DFT results

gamma-Nb4N3 (space group I4/mmm)
functional: r²SCAN
shear elastic modulus: 156 GPa
Young's modulus: 398 GPa

Ni2PbGe (space group No. 57)
functional: r²SCAN
shear elastic modulus: 44 GPa
Young's modulus: 117 GPa